Calculated properties

## K2LiNiCl6 (R-3m)
r2SCAN+U results
number of electrons in occupied 3p states per K atom: 6.0
centre of gravity of the occupied K 3p states with respect to the Fermi energy: -11.78 eV
number of electrons in occupied 3d states per Ni atom: 8.2
centre of gravity of the occupied Ni 3d states with respect to the Fermi energy: -3.37 eV
number of electrons in occupied 3p states per Cl atom: 5.6
centre of gravity of the occupied Cl 3p states with respect to the Fermi energy: -1.68 eV

## GaHI4 (P-1)
r2SCAN+rVV10 results
nearest-neighbour bond length d(H–I): 1.84 Å
nearest-neighbour bond length d(Ga–I): 2.50 Å

## tungsten molybdenum oxide WMoO6 (Amm2)
DFT-r2SCAN results
number of electrons in occupied 5d states per W atom: 3.0
occupied W 5d band centre relative to the VBM: -4.38 eV
number of electrons in occupied 4d states per Mo atom: 3.3
occupied Mo 4d band centre relative to the VBM: -4.53 eV
number of electrons in occupied 2p states per O atom: 4.7
occupied O 2p band centre relative to the VBM: -2.78 eV

## W2Rh3B5 (Imm2)
DFT-r2SCAN results
absorption cross section per particle volume (C_abs/V) for a small sphere immersed in water, 400 to 700 nm: 12 μm²/μm³
absorption cross section per particle volume (C_abs/V) for a small sphere immersed in water, 700 to 1350 nm: 4.3 μm²/μm³

## lanthanum scandium germanide LaScGe (I4/mmm)
DFT-r2SCAN results
slope of ln(magnetic moment) vs. ln(volume): 0.14
hydrostatic bulk modulus: 64.6 GPa

## Na2Po5 (C2/m)
r2SCAN+rVV10 results
ε2^inter(0.5 eV): 38
ε2^inter(0.75 eV): 20
ε2^inter(1 eV): 13
ε2^inter(1.25 eV): 9.5
ε2^inter(1.5 eV): 12
ε2^inter(2 eV): 14

## La2Pd4SbAs3 (P-4m2)
DFT-r2SCAN results
colour parameter L*: 73
redness (a*): -1
colour coordinate b*: 0.00
C*ab: 1

## hafnium zirconium cobalt silicide Hf2ZrCo2Si3 (Cmcm)
DFT-r2SCAN results
local magnetic moment on Zr: 0.03 μB
local magnetic moment on Co: 0.71 μB

## Sr12Au6In intermetallic (Im-3)
DFT-r2SCAN results
remark: metallic, and in good metals electrons carry most of the heat
Pugh ratio (K/G): 2.74
longitudinal sound velocity: 2.38 km s⁻¹
shear wave velocity: 1.18 km s⁻¹
average sound velocity: 1.32 km s⁻¹
ΘD: 119 K
κ_min: 0.24 W/(m K)

## Cs2CeS2Br2 (I4/mmm)
r2SCAN+rVV10 results
electron DOS effective mass: 46 m₀
conduction-band effective DOS at 300 K: 7.8e+21 per cm³
energy of the next conduction band above the lowest one: 0.02 eV
valence-band hole effective mass: 0.71 m₀
mdh*: 1.7 m₀
valence band effective density of states Nv at 300 K: 5.5e+19 per cm³

## lithium silver lead bromide LiAgPb2Br6 (R3)
DFT-HSE06 results
computed bandgap: 4.06 eV

## zinc manganese telluride ZnMnTe2 (P-4m2)
r2SCAN+rVV10 results
K0: 47 GPa

## CuAuAl (C2/m)
DFT-r2SCAN results
Cu 3d contribution to N(EF) in states per eV per Cu atom: 0.097
Au 5d contribution to N(EF) in states per eV per Au atom: 0.072
Al 3p contribution to N(EF) in states per eV per Al atom: 0.33

## CrAsO4 (I41md)
r2SCAN+U shifted to the HSE06 gap results
computed absorption onset relative to the band gap: 1.05 eV
direct absorption edge (α = 10 μm⁻¹): 4.79 eV
direct absorption coefficient at 589 nm: 0.00 per μm
ideal solar cell efficiency η (thickness L = 0.5 μm, direct absorption): 3.0 %

## cobalt zirconium sulfide CoZr4S8 (C2/m)
DFT-r2SCAN results
plasma frequency: 2.14 eV
rms electron group velocity at EF: 3.33 ×10⁵ m/s
product of resistivity and mean free path: 37.6 ×10⁻¹⁶ Ω m²
lowest plasma frequency ωp: 1.07 eV
largest intraband plasma frequency: 2.54 eV
ρλ product along the best axis: 27.8 ×10⁻¹⁶ Ω m²

## anticotunnite Na2S
DFT-r2SCAN results
number of electrons in occupied 3p states per S atom: 5.4
occupied S 3p band centre relative to the VBM: -0.85 eV